Simulation summary

Crystal; Symmetry; Case; Method; Remark; Result
indium gallium zinc oxide; #10; V_In–W_In pair, Ga and Zn ordered in rows, charge +1, spin 1/2, on the In site with 6 O at a mean 2.19 Å and the In site with 6 O at a mean 2.19 Å, about C1 symmetry, nucleus: In with 6 O at 2.14 to 2.22 Å, 5.06 Å from the atom with the most spin; HSE06 hybrid DFT; the sign means little, as η is near 1; "quadrupole coupling eQVzz/h of ¹¹⁵In 157 MHz; field-gradient asymmetry η 0.94"
bixbyite In2O3; Ia-3; Ga on In's site next to a vacancy of In, charge 0, spin 1/2, on the In site with 6 O at a mean 2.19 Å and the In site with 6 O at a mean 2.19 Å, about C1 symmetry, nucleus: In with 6 O at 2.13 to 2.44 Å, 3.28 Å from the atom with the most spin; PBEsol on HSE06 geometries; -; "quadrupole coupling eQVzz/h of ¹¹⁵In 195 MHz; net spin on the atom (in its Voronoi cell) -0.001 electrons"